Computed values

Q: What does r2SCAN with HSE06 band edges give for Er on Zn's site in zinc-blende ZnS (F-43m) (in the growth that favours it most, with chemical potentials relative to the elements of -2.94 eV for Er and 0 eV for Zn) (remark: the guest's 4f shell is frozen; not checked against measurements)?
A: The defect formation energy of the +1 charge state for E<sub>F</sub> at the valence band edge is -0.56 eV, the defect formation energy of the -1 charge state for E<sub>F</sub> at the valence band edge is 6.25 eV and the midgap formation energy is 1.13 eV.

Task: estimate the r2SCAN with HSE06 band edges result for substitutional Pt on the Al site in ScAl<sub>7</sub>N<sub>8</sub> (Cm, #8) (ordered alloy, lattice site 2a, coordination shell N ×4 at avg. 1.91 Å, best-case growth for forming this defect, Δμ(Pt) = -0.39 eV, Δμ(Al) = -2.23 eV w.r.t. the pure elements) (remark: the host itself is unstable; the chemical potentials are unsure; not checked against measurements).
Answer: defect formation energy of the +2 charge state for E<sub>F</sub> at the valence band edge 2.33 eV, defect formation energy of the +1 charge state for E<sub>F</sub> at the valence band edge 3.40 eV, defect formation energy of the 0 charge state for E<sub>F</sub> at the valence band edge 5.32 eV, defect formation energy of the -1 charge state for E<sub>F</sub> at the valence band edge 8.16 eV, defect formation energy of the -2 charge state for E<sub>F</sub> at the valence band edge 11.55 eV and midgap formation energy 5.32 eV

Task: estimate the DFT-HSE06 result for substitutional Mo on the C site in Si<sub>2</sub>CN<sub>4</sub> (Aea2, #41) (Δμ<sub>i</sub> = 0 for all elements, relative to the elemental phases) (remark: a hybrid suits this metal reservoir poorly; not checked against measurements).
Answer: defect formation energy of the -2 charge state for E<sub>F</sub> at the valence band edge 10.70 eV and defect formation energy of the -3 charge state for E<sub>F</sub> at the valence band edge 15.60 eV

Task: estimate the r2SCAN with HSE06 band edges result for substitutional Be on the Ge site in α-quartz GeO<sub>2</sub> (P3<sub>1</sub>21, #152) (best-case growth conditions for incorporation, μ_Be = -4.99 eV and μ_Ge = -3.08 eV with the elemental standard states as zero) (remark: not converged with the cell's size; not checked against measurements).
Answer: defect formation energy of the +3 charge state for E<sub>F</sub> at the valence band edge 0.19 eV and defect formation energy of the +2 charge state for E<sub>F</sub> at the valence band edge 1.19 eV

Q: What does DFT-HSE06 give for substitutional Au on the Al site in luzonite-type Ga<sub>3</sub>AlAs<sub>4</sub> (ordered compound, μ<sub>i</sub> set to the pure elements) (remark: not converged with the cell's size; a lower state may be missing; not checked against measurements)?
A: The defect formation energy of the 0 charge state for E<sub>F</sub> at the valence band edge is 3.02 eV.

Q: What does r2SCAN+rVV10 with HSE06 band edges give for substitutional Cr on the Zn site in MgZnSe<sub>2</sub> (P-4m2, #115) (ordered phase of the alloy, optimal growth conditions for incorporation, chemical potentials of 0 eV (Cr) and -0.18 eV (Zn) relative to their elemental references) (remark: not checked against measurements)?
A: The defect formation energy of the +2 charge state for E<sub>F</sub> at the valence band edge is -0.24 eV, the defect formation energy of the +1 charge state for E<sub>F</sub> at the valence band edge is -0.12 eV, the defect formation energy of the 0 charge state for E<sub>F</sub> at the valence band edge is 0.97 eV, the defect formation energy of the -1 charge state for E<sub>F</sub> at the valence band edge is 3.31 eV and the midgap formation energy is 0.97 eV.

Q: What does r2SCAN+rVV10 with HSE06 band edges give for substitutional Re on the Sb site in BiSbTe<sub>3</sub> (P2/m, #10) (ordered phase of the alloy, optimal growth conditions for incorporation, chemical potentials of -0.07 eV (Re) and 0 eV (Sb) relative to their elemental references) (remark: an unsure finite-size correction; not checked against measurements)?
A: The defect formation energy of the +1 charge state for E<sub>F</sub> at the valence band edge is 1.60 eV, the defect formation energy of the 0 charge state for E<sub>F</sub> at the valence band edge is 2.06 eV, the defect formation energy of the -1 charge state for E<sub>F</sub> at the valence band edge is 2.69 eV, the defect formation energy of the -2 charge state for E<sub>F</sub> at the valence band edge is 3.42 eV and the midgap formation energy is 1.90 eV.

Task: estimate the r2SCAN with HSE06 band edges result for substitutional Si on the O site in cubic La<sub>2</sub>O<sub>3</sub> (Ia-3, #206) (best-case growth conditions for incorporation, μ_Si = -0.56 eV and μ_O = -5.41 eV with the elemental standard states as zero) (remark: an unsure finite-size correction; not checked against measurements).
Answer: defect formation energy of the +6 charge state for E<sub>F</sub> at the valence band edge -16.07 eV, defect formation energy of the +5 charge state for E<sub>F</sub> at the valence band edge -13.68 eV, defect formation energy of the +4 charge state for E<sub>F</sub> at the valence band edge -10.77 eV and midgap formation energy -1.37 eV

Q: What does r2SCAN+rVV10 with HSE06 band edges give for substitutional In on the Bi site in rhombohedral Bi<sub>2</sub>Se<sub>3</sub> (best-case growth conditions for incorporation, μ_In = -0.58 eV and μ_Bi = 0 eV with the elemental standard states as zero) (remark: not checked against measurements)?
A: The defect formation energy of the 0 charge state for E<sub>F</sub> at the valence band edge is 0.11 eV and the midgap formation energy is 0.11 eV.

Q: What does r2SCAN with HSE06 band edges give for Mn in an interstitial position in Ga<sub>7</sub>AlAs<sub>8</sub> (F-43m, #216) (ordered alloy, under the most favorable growth conditions for the defect, Δμ_Mn = -0.37 eV relative to the elemental phase) (remark: a lower state may be missing; not checked against measurements)?
A: The defect formation energy of the +2 charge state for E<sub>F</sub> at the valence band edge is 0.51 eV, the defect formation energy of the +1 charge state for E<sub>F</sub> at the valence band edge is 1.45 eV and the midgap formation energy is 1.99 eV.

Task: estimate the r2SCAN with HSE06 band edges result for substitutional Na on the Si site in zircon (ZrSiO<sub>4</sub>) (best-case growth conditions for incorporation, μ_Na = -2.56 eV and μ_Si = -7.11 eV with the elemental standard states as zero) (remark: not converged with the cell's size; not checked against measurements).
Answer: defect formation energy of the +3 charge state for E<sub>F</sub> at the valence band edge 2.77 eV, defect formation energy of the +2 charge state for E<sub>F</sub> at the valence band edge 3.66 eV, defect formation energy of the +1 charge state for E<sub>F</sub> at the valence band edge 4.82 eV and defect formation energy of the 0 charge state for E<sub>F</sub> at the valence band edge 6.48 eV

Task: estimate the DFT-HSE06 result for Mn in an interstitial position in B<sub>4</sub>C (Cm, #8) (Δμ<sub>i</sub> = 0 for all elements, relative to the elemental phases) (remark: a lower state may be missing; a hybrid suits this metal reservoir poorly; not checked against measurements).
Answer: defect formation energy of the -2 charge state for E<sub>F</sub> at the valence band edge 10.56 eV